In/Y co-doped zinc-blende AlN (16.7% In and 16.7% Y, as fractions of cation sites), 0 GPa, Al₃₂In₈Y₈N₄₈ quasirandom supercell, single configuration by DFT (PBEsol) (remark: not checked against measurements) → lattice constant a 4.611 Å
Ti(CH3CH(CH3)O)4 adsorbed on Si-terminated C54-TiSi2(111) precovered with 2.8 CH3CH(CH3)O per nm², 1.82 nm² of surface per periodic cell by r2SCAN+rVV10//rev-vdW-DF2 (remark: the same calculation in rev-vdW-DF2 missed its lab check on clean surfaces; the surface itself rearranges; the search may have missed a lower arrangement of the layer; the clean surface was searched harder than the layer; it binds differently on the clean surface) → change in adsorption energy from the clean surface (positive if weaker) 1.03 eV
wurtzite AlN (P63mc), Pd on Al's site, net spin 2 μB at charge +1 and 3 μB at charge 0 by HISS + one-dimensional multiphonon theory with HSE06 coupling (remark: such values missed their lab check badly, and real capture can be far faster) → direct multiphonon capture cross-section at 300 K (hole capture at charge 0) 5.5e-16 cm²
hydroxylated α-Al₂O₃ (0001) facet with bridge-bonded OH at a surface concentration of 15.3/nm², O atom (in C10H14IrO4; bonded to C; accepting 2 H bonds from O) of the adsorbed product of the step O-H* + Ir(acac)3 → O-Ir(acac)2* + Hacac, θ = 0.73 nm⁻² by r2SCAN ΔSCF on r2SCAN+rVV10 geometries (remark: its lab check passed, but had no case like this; the product may have lower forms) → core-level O 1s binding-energy shift (relative to the substrate's own line) 0.19 eV, initial-state part of the O 1s shift (relative to the substrate's own line) 0.39 eV
amorphous Ga-Zn oxide (Ga:Zn = 2:1), H atom (neighbours Zn at 1.65 Å (which has 3 O), Ga at 1.69 Å (4 O); nearest O at 2.44 and 2.52 Å) at interstitial H (charge -1; as H on metal; nearest metals Zn at 1.7 Å, Ga at 1.7 Å, Ga at 2.8 Å, Ga at 3.0 Å and Ga at 3.4 Å) by HSE06 on r2SCAN geometries (remark: such values missed their lab check, which had only other elements; a learned potential made the glass; usually not the lowest form at this charge) → quadrupole coupling C_Q of ²H 0.064 MHz, field-gradient asymmetry η 0.49
Ga-Zn-O in the amorphous phase (Ga:Zn at. ratio 1:1), O atom (neighbours Ga at 1.85 Å (which has 4 O), Ga at 1.94 Å (4 O), Ga at 2.00 Å (5 O), Zn at 2.13 Å (4 O); 3.28 Å from the defect) at an O vacancy (charge +2; the missing O was bonded to 2 Ga and 1 Zn; nearest metals Ga at 2.7 Å, Ga at 3.2 Å, Ga at 3.3 Å, Zn at 3.4 Å and Ga at 3.5 Å) by r2SCAN ΔSCF (remark: not checked against measurements; a learned potential made the glass; includes a lasting rearrangement of the glass; without the cell's charged background, about 0.2 eV higher per unit of positive charge) → core-level O 1s binding-energy shift (relative to its element's mean in the defect-free film) 0.98 eV
In-Ga-O in the amorphous phase (In:Ga at. ratio 1:1), O atom (bonded to 3 In and 1 Ga; 3.34 Å from the defect) at an O vacancy holding one H (charge +1; as H on metal; the missing O was bonded to 3 In and 1 Ga; nearest metals In at 2.0 Å, In at 2.1 Å, Ga at 2.4 Å, In at 2.6 Å and In at 3.8 Å) by DFT (r2SCAN) (remark: such values missed their lab check; a learned potential made the glass; the sign means little, as η is near 1) → quadrupole coupling C_Q of ¹⁷O 2.46 MHz, field-gradient asymmetry η 0.99
hydroxylated bixbyite In₂O₃(111) with 3.4 bridging OH/nm², reaction O-H* + InI3 → O-InI2* + HI (first ligand exchange), cell cross-section 1.78 nm² parallel to the surface by r2SCAN+rVV10 (remark: not checked against measurements) → adsorption energy before reaction (negative if bound) -2.53 eV, reaction energy (from the separated reactants to the separated products) -0.32 eV, reaction energy (from the separated reactants to the separated products, at the best site found) -0.41 eV
VN (#187), Rh diffusion via vacancies, at a N lattice site with a paired N vacancy, rich limits bounded by the pure elements or by spontaneously forming vacancies, no competing compounds included by PBEsol on r2SCAN geometries (remark: the same calculation in r2SCAN missed its lab check; may not be converged with the cell's size; an upper bound; diffusion in real samples may be far faster) → activation energy of diffusion with equilibrium vacancies (V-rich) 3.54 eV, activation energy of diffusion with equilibrium vacancies (N-rich) 6.30 eV
(101) face of alpha-cristobalite SiO₂ with 2.4 O-bound trimethylsilyl groups and 2.4 OH groups per square nanometre, Ti atom (bonded to 4 F, and to O of the surface) of intact adsorbed TiF4, θ = 0.61 nm⁻² by r2SCAN ΔSCF on r2SCAN+rVV10 geometries (remark: not checked against measurements; one of several forms of this termination; less sure for a transition metal in a compound) → initial-state part of the Ti 2p3/2 shift (relative to Ti bonded to 4 F in gaseous TiF4) -0.66 eV
Sb replacing Si at the coincidence heterointerface of CoSi(001) in the B20 structure and the N-terminated (111) face of TiN, substituting on the most compressed Si site, one solute atom per 1.15 nm², matched at 6:15 surface cells, rotated by 0°, TiN strained by 1.5% and -2.4% by DFT (r2SCAN) (remark: not checked against measurements; an idealized interface, with no sites tried inside the TiN; r2SCAN probably overstates its magnetism; may not be fully relaxed; the host has moments that may be an artifact; the interface was relaxed in a higher electronic state) → segregation energy from a substitutional site in bulk CoSi (negative if bound) -0.38 eV
non-crystalline In–Ga–Zn oxide with [In]:[Ga]:[Zn] = 2:3:1, O atom (bonded to 1 In and 2 Ga; 2.54 Å from the defect) at interstitial H (charge -1; as a hydroxyl; nearest metals Ga at 2.5 Å, In at 2.7 Å, Ga at 2.9 Å, In at 2.9 Å and Ga at 3.1 Å) by LAK on r2SCAN geometries (remark: such values missed their lab check; a learned potential made the glass; metals trap two of the electrons, and in HSE06 such forms are almost never as stable as charge +1) → quadrupole coupling C_Q of ¹⁷O 3.91 MHz
single-layer AlInSSe₂ with the α-In₂Se₃ structure, layer sequence Se–Al–S–In–Se from the bottom, relaxed from a polar start, tetrahedral metal below and octahedral metal above by DFT (LDA) (remark: not checked against measurements) → valence band maximum relative to the vacuum above -6.256 eV, conduction band minimum relative to the vacuum above -5.165 eV
the reaction SiH3Cl* → SiH2Cl* + H* on Si-terminated CoSi2(111) precovered with 1.8 PF3 per nm², 1.12 nm² cell by optB88-vdW//rev-vdW-DF2 (remark: not checked against measurements) → reaction energy (each species adsorbed separately) -0.67 eV
first transition state in the aqueous oxidation of the Ge-Si bond of Ge(OH)3-SiH3 (a cluster model of SiGe) by peracetic acid with HF, 3 further explicit waters, etchant at 1 mol/L, its parts already together, multistep oxidation; at this point: Ge-F forms by B3LYP-D4/C-PCM → Ge-Si distance (bond to the leaving group) 2.378 Å, magnitude of the imaginary frequency 68 cm-1, Ge-F distance (forming bond) 2.415 Å, angle between the forming bond and the bond to the leaving group 73 degrees
breaking of the Si-N bond by F⁻(aq) in silicon nitride modeled as the cluster Si(NH₂)₃-NH₂, 2 added explicit waters, c(etchant) = 1 mol/L, along the associative path by DLPNO-CCSD(T)/CBS//B3LYP-D4 plus ωB97M-V/SMD solvation (remark: this method missed its lab check) → Gibbs energy of the reactant complex relative to the separated reactants (25 °C) 31.4 kJ/mol, Gibbs energy of the first transition state relative to the separated reactants (Si-F forms, 25 °C) 68.8 kJ/mol, Gibbs energy of the first intermediate relative to the separated reactants (adduct, 25 °C) 43.8 kJ/mol, Gibbs energy of the second transition state relative to the separated reactants (H transfer, 25 °C) 46.8 kJ/mol, Gibbs energy of the second intermediate relative to the separated reactants (adduct, 25 °C) 36.8 kJ/mol, Gibbs energy of the third transition state relative to the separated reactants (Si-N breaks, 25 °C) 61.7 kJ/mol